Calculated properties

Calculations on PbSi2O6 in P42/mnm with ensemble Monte Carlo (on r2SCAN's valleys corrected by HSE06) yield a mean electron velocity over the first 50 nm of travel (E = 100 kV/cm) of 1.12 10⁷ cm/s and an electron drift velocity at 100 kV/cm of 1.19 10⁷ cm/s. With ensemble Monte Carlo (on r2SCAN's valleys corrected by HSE06), we obtain for Li3InP2 in I-42d a mean electron velocity over the first 50 nm of travel (E = 100 kV/cm) of 1.11 10⁷ cm/s and an electron drift velocity at 100 kV/cm of 1.15 10⁷ cm/s. With ensemble Monte Carlo (on r2SCAN's valleys corrected by HSE06), we obtain for Cd4InGaAs2S4 in #8 (bands: hse06, direction: fastest, kelvin: 300, field: 100, length: 50) a mean electron velocity over the first 50 nm of travel (E = 100 kV/cm) of 3.76 10⁷ cm/s and a longitudinal electron mobility (∥ E, Monte Carlo) of 1500 cm²/Vs. Calculations on CdInGaSnP4 in #82 with ensemble Monte Carlo (on r2SCAN's valleys corrected by HSE06) yield a mean electron velocity over the first 50 nm of travel (E = 100 kV/cm) of 4.56 10⁷ cm/s and an electron drift velocity at 100 kV/cm of 0.89 10⁷ cm/s. Calculations on AgGa2AsS2 in P-4m2 (bands: hse06, direction: fastest, kelvin: 300, field: 100, length: 50) with ensemble Monte Carlo (on r2SCAN's valleys corrected by HSE06) yield a mean electron velocity over the first 50 nm of travel (E = 100 kV/cm) of 3.49 10⁷ cm/s and a longitudinal electron mobility (∥ E, Monte Carlo) of 1500 cm²/Vs. With ensemble Monte Carlo (on r2SCAN's valleys corrected by HSE06), we obtain for silver indium tin selenide (AgInSnSe4) in #82 (bands: hse06, direction: fastest, kelvin: 300, field: 100, length: 50) a mean electron velocity over the first 50 nm of travel (E = 100 kV/cm) of 2.56 10⁷ cm/s and a longitudinal electron mobility (∥ E, Monte Carlo) of 720 cm²/Vs. With ensemble Monte Carlo (on r2SCAN's valleys corrected by HSE06), we obtain for Zn3SeS2 in #36 (bands: hse06, direction: fastest, kelvin: 300, field: 100, length: 50) a mean electron velocity over the first 50 nm of travel (E = 100 kV/cm) of 2.63 10⁷ cm/s and a longitudinal electron mobility (∥ E, Monte Carlo) of 600 cm²/Vs. Calculations on ordered InAs0.25P0.75 in #186 (bands: hse06, direction: fastest, kelvin: 300, field: 100, length: 50) with ensemble Monte Carlo (on r2SCAN's valleys corrected by HSE06) yield a mean electron velocity over the first 50 nm of travel (E = 100 kV/cm) of 5.70 10⁷ cm/s and a longitudinal electron mobility (∥ E, Monte Carlo) of 5900 cm²/Vs.